The point defect O_Sb in Zr2Pt2GaSb [I-42d, no. 122] was studied in r2SCAN with HSE06 band edges (remark: further charges may be stable), where its spectral width of the emission at room temperature (h⁺ capture, initial q = -2) equals 0.18 eV.
Within hybrid DFT (HSE06), Si_Zr–Sr_Zr in monoclinic ZrO2 [P21/c, no. 14] (remark: the host may rearrange around Si_Zr–Sr_Zr(0)) is found to have a transition level ε(0/−2) measured from the VBM of 1.59 eV and a transition level ε(0/−2) measured down from the CBM of 3.62 eV.
Within r2SCAN with HSE06 band edges, the point defect P_S in Sc2S3 [Fddd, no. 70] (site 32h at 0.12 0.37 0.21) (remark: further charges may be stable) is found to have a no. of unpaired e⁻ (charge +3) of 0.00, a no. of unpaired e⁻ (charge 0) of 1 and a no. of unpaired e⁻ (charge -1) of 0.00.
Within hybrid DFT (HSE06), the point defect O_i in Ti3GeO8 [C222, no. 21] is found to have a transition level ε(+3/+2) measured from the VBM of 0.55 eV, a transition level ε(+3/+2) measured down from the CBM of 3.41 eV, a transition level ε(+2/0) measured from the VBM of 1.31 eV, a transition level ε(+2/0) measured down from the CBM of 2.65 eV, a transition level ε(0/−2) measured from the VBM of 2.90 eV and a transition level ε(0/−2) measured down from the CBM of 1.06 eV.
Within r2SCAN with HSE06 band edges, interstitial Ge in Sn3GeO8 [Immm] (remark: further charges may be stable) is found to have a transition level ε(+4/+2) measured from the VBM of 1.76 eV, a transition level ε(+4/+2) measured down from the CBM of 1.11 eV, a transition level ε(+2/+1) measured from the VBM of 2.79 eV, a transition level ε(+2/+1) measured down from the CBM of 0.08 eV, a transition level ε(+1/0) measured from the VBM of 2.85 eV and a transition level ε(+1/0) measured down from the CBM of 0.02 eV.
The point defect S_O in β-Mg2P2O7 (site 8j at 0.23 0.15 0.22) was studied in r2SCAN with HSE06 band edges (remark: further charges may be stable), where its no. of unpaired e⁻ (charge +2) equals 0.00, its no. of unpaired e⁻ (charge +1) equals 1 and its no. of unpaired e⁻ (charge 0) equals 0.00.
Within r2SCAN with HSE06 band edges, the point defect Sn_In in Cu2InAlS4 [I-42m, no. 121] is found to have a transition level ε(+1/0) measured from the VBM of 1.07 eV, a transition level ε(+1/0) measured down from the CBM of 0.69 eV, a transition level ε(0/−1) measured from the VBM of 1.45 eV and a transition level ε(0/−1) measured down from the CBM of 0.31 eV.
Within r2SCAN with HSE06 band edges, the point defect Si_Al in Cu2GaAlSe4 [I-42m, no. 121] (in the growth that favours it most) is found to have a formation energy with the Fermi level at midgap of 0.63 eV.
Hole self-trapping in Sr5Ge2N6 [C2/c, no. 15] was studied in DFT (r2SCAN), where its self-trapping energy equals 0.21 eV, its energy level above the valence band maximum equals 0.76 eV, its distortion energy E_dist equals 0.55 eV and its hopping barrier equals 0.06 eV.
Within DFT (r2SCAN), a (101)-oriented Y2Ni2Sn surface [Immm, no. 71] (outermost layer half a plane of Ni, subsurface Y) is found to have a surface energy of 1.40 J/m2.
The point defect O_i in SrV2O6 [C2/m, no. 12] (in the growth that favours it most) was studied in r2SCAN with HSE06 band edges (remark: The perfect crystal gains by a distortion that a defect or a carrier set off in another calculation, so it is probably unstable at 0 K, and these numbers are for the undistorted form), where its formation energy with the Fermi level at midgap equals 1.56 eV.
The point defect V_Si in BeSiAsP [I212121, no. 24] was studied in hybrid DFT (HSE06) (remark: further charges may be stable), where its transition level ε(+2/+1) measured from the VBM equals 0.18 eV, its transition level ε(+2/+1) measured down from the CBM equals 1.34 eV, its transition level ε(+1/0) measured from the VBM equals 0.66 eV and its transition level ε(+1/0) measured down from the CBM equals 0.87 eV.
Within r2SCAN+rVV10, a (11-20)-oriented Eu4OBr6 surface [P63mc, no. 186] (outermost layer Br (out of EuBr2), subsurface EuBr (out of EuBr2) and Eu2OBr2, from the bulk band edges) is found to have an electron affinity χ of 2.14 eV.
Within DFT (r2SCAN), a (100)-oriented Pd7Se4 surface [P21212, no. 18] (outermost layer Pd, subsurface Se) is found to have a surface energy of 0.96 J/m2.
Within r2SCAN+rVV10, a (110)-oriented C3H6MnN4O4 surface [Pca21, no. 29] (outermost layer H, subsurface H3O, from the bulk band edges) is found to have an ionization potential (IP) of 5.42 eV.
The random-alloy phase of Ir0.25Ni0.75Ge [Pnma, no. 62] was studied in DFT (r2SCAN), where its atomic volume equals 13.9 Å³ per atom.